{"compound": "trigonal KMnSbCl6", "space_group": "P312, no. 149", "method": "HLE16", "largest spin moment on one atom [μB]": 4.663}
{"compound": "hexagonal ruthenium boride RuB(10-10)", "space_group": "P63/mmc, no. 194", "system": "12.3 Å thick film", "method": "HSE12s", "work function [eV]": 5.1}
{"compound": "monoclinic strontium calcium yttrium selenide SrCa2YSe4", "space_group": "P2/m, no. 10", "system": "neutral Sr_i, 32 atoms per supercell, pure elements as reference", "method": "mBEEF", "remark": "doubtful: it includes the strain energy of another functional's geometry", "formation energy [eV]": 5.2}
{"compound": "tetragonal cesium copper bromide CsCuBr3(100)", "space_group": "I4/mmm, no. 139", "system": "3.7 Å thick film", "method": "DFT-LDA", "work function [eV]": 5.8}
{"compound": "PbCd3Se3S", "space_group": "Cm", "method": "HSE", "volume [Å³/atom]": 29}
{"compound": "tetragonal KGaPo2(101)", "space_group": "I4/mcm, no. 140", "system": "8.2 Å thick film", "method": "HSE", "computed smallest direct gap [eV]": 1.899}
{"compound": "monoclinic magnesium selenide MgSe2", "space_group": "C2/m, no. 12", "method": "MS0", "remark": "doubtful: it relaxed to a cell whose proportions differ from the given one's by over 8%", "computed smallest direct gap [eV]": 0.713}
{"compound": "orthorhombic TmSeO3Cl", "space_group": "Pnma, no. 62", "method": "HISS", "net magnetic moment [μB/atom]": 0.3}
{"compound": "NaCdAs", "space_group": "Pnma", "method": "SG4", "remark": "doubtful: it includes the strain energy of another functional's geometry", "formation energy [eV/atom]": -0.3}
{"compound": "rubidium beryllium phosphide Rb4BeP2", "system": "film, in (11-20) orientation,, around 9 Å in thickness, indices relative to the ordered structure's axes, outermost Be exchanged for Mg", "method": "HSE", "computed smallest direct gap [eV]": 0.854}
{"compound": "orthorhombic MnFe3Co2 intermetallic", "space_group": "Cmmm, no. 65", "system": "(010) surface plane, 11.9 Å thick film", "method": "DFT-LDA", "density of states within about 0.2 eV of the Fermi level [states/eV per atom]": 1.185, "spin polarisation near the Fermi level [%]": 17.56, "largest spin moment on one atom [μB]": 2.614}
{"compound": "orthorhombic calcium chromium boride CaCr2B6", "space_group": "Immm, no. 71", "method": "GGA-PBEsol", "volume [Å³/atom]": 9}
{"compound": "Pa3P4", "space_group": "I-43d", "system": "Se substituting for P, 1 in 16", "method": "HSE", "substitution energy [eV]": 0.0}
{"compound": "monoclinic Ba2Al intermetallic", "space_group": "C2/m, no. 12", "method": "vdW-DF2", "remark": "doubtful: it includes the strain energy of another functional's geometry", "formation energy [eV/atom]": -0.2}
{"compound": "monoclinic indium aluminum gallium oxide In2AlGaO6", "space_group": "Cm, no. 8", "method": "DFT-LDA", "remark": "doubtful: it includes the strain energy of another functional's geometry", "energy of mixing from InGaO3 and InAlO3 in the Cmc21 structure [meV/atom]": 1.879}
{"compound": "L12 VPd3", "system": "Ce_V, site fraction 1/8", "method": "GGA-PBEsol", "lattice constant a [Å]": 3.871, "mean distance from the doped site to its 12 nearest neighbours [Å]": 2.812, "change in volume per atom [%]": 2.634}
{"compound": "tetragonal Sr4Pd4Au4As4BiSb3", "space_group": "I4mm, no. 107", "method": "GGA-PBEsol", "density of states within about 0.4 eV of the Fermi level [states/eV per atom]": 0.402, "energy of mixing from SrPdAuAsSb and SrPdAuAsBi in the P4/nmm structure [meV/atom]": -2.327}
{"compound": "rhombohedral barium magnesium gold silicide Ba2MgAu6Si", "space_group": "R-3m, no. 166", "method": "DFT-LDA", "remark": "doubtful: it includes the strain energy of another functional's geometry", "formation energy [eV/atom]": -0.5}
{"compound": "PbSnS2", "space_group": "R-3m", "system": "Sb substituting for Sn, 1 in 7", "method": "HSE", "remark": "doubtful", "substitution energy [eV]": 1.2}
{"compound": "trigonal InGa3P3Sb(11-20)", "space_group": "P3m1, no. 156", "system": "6.0 Å thick film", "method": "GGA-PBEsol", "computed band gap [eV]": 0.6}
{"compound": "rock-salt AgCl(001)", "space_group": "Fm-3m, no. 225", "system": "13.6 Å thick film", "method": "DFT-LDA", "ionization energy [eV]": 5.8, "experimental value": "AgCl (Fm-3m): ionisation energy 7.55 eV (UPS)"}
{"compound": "orthorhombic palladium indium arsenide Pd3In2As", "space_group": "Cmc21, no. 36", "method": "PET-OMat-S (machine-learned potential)", "formation energy [eV/atom]": -0.4}
{"compound": "hexagonal ScIrGa intermetallic", "space_group": "P-62m, no. 189", "method": "PET-OMat-S (machine-learned potential)", "formation energy [eV/atom]": -0.8}
{"compound": "monoclinic ordered PtS1.25Te0.75", "space_group": "Pm, no. 6", "system": "neutral V_Pt (site 1 of 4), 24 atoms per supercell", "method": "rev-vdW-DF2", "density of states within about 0.4 eV of the Fermi level [states/eV per atom]": 0.368}
{"compound": "tetragonal MgHgPbSiP4", "space_group": "I-4, no. 82", "method": "r²SCAN", "hole mass (harmonic mean over directions) [m_e]": 0.273, "shear modulus (Hill average) [GPa]": 31.66, "Young's modulus (Hill average) [GPa]": 81.93, "elastic constant C11 [GPa]": 93.03, "elastic constant C12 [GPa]": 51.12, "elastic constant C13 [GPa]": 53.34}
{"compound": "triclinic Pb8Sn2S5Se5", "space_group": "P-1, no. 2", "system": "Sb_Sn, site fraction 1/4", "method": "r²SCAN", "remark": "doubtful", "substitution energy [eV]": 1.1}
{"compound": "tetragonal SrMg5 intermetallic", "space_group": "P4/mmm, no. 123", "system": "neutral V_Mg (site 2 of 3), Mg-rich case, periodic cell with 54 atoms", "method": "BLYP", "remark": "doubtful: it includes the strain energy of another functional's geometry", "formation energy [eV]": 0.3}
{"compound": "trigonal MnCu3Al6 intermetallic", "space_group": "P3m1, no. 156", "system": "Hg_Al (site 3 of 6), site fraction 1/24", "method": "HSE", "density of states within about 0.4 eV of the Fermi level [states/eV per atom]": 0.255, "spin polarisation near the Fermi level [%]": -22.12, "largest spin moment on one atom [μB]": 3.501}
{"compound": "β-Ba2TiO4", "system": "Lu_Ti, site fraction 1/4", "method": "HSE", "substitution energy [eV]": 4.0}
{"compound": "monoclinic barium tantalum oxide BaTa2O6", "space_group": "C2/m, no. 12", "method": "SG4", "remark": "doubtful", "hole mass (harmonic mean over directions) [m_e]": 1.325}
{"compound": "cubic GdHg intermetallic", "space_group": "Pm-3m, no. 221", "method": "PBEsol+SOC", "computed band gap [eV]": 0.0}
{"compound": "orthorhombic C2N2H5Cl", "space_group": "Cmc21, no. 36", "system": "2D form, 3 ML", "method": "TASK", "mean electron effective mass [m_e]": 3.10}